crystal & case & theory & remark & log10(kf/s⁻¹) at 200 °C, per site at unit coverages & log10(kf/s⁻¹) at 300 °C, per site at unit coverages & log10(kf/s⁻¹) at 400 °C, per site at unit coverages \\
\hline
reaction Ru(CH2CHCH2)2(cod)* + O* → Ru(cyclo[CCH2CH2CHCHCH2CH2CH])(CH2CHCH2)2* + OH* on Ru(0001) precovered with 7.5 O per nm² & 1.59 nm² cell, cod: 1,5-cyclooctadiene & harmonic transition-state theory on optB88-vdW//rev-vdW-DF2 & the same calculation in rev-vdW-DF2 missed its lab check on clean surfaces' barriers; the barrier may be too high, as the path starts above the reactants' lowest state; may be too fast, as any rise to the separated fragments isn't counted & -7.4 & -3.9 & -1.5 \\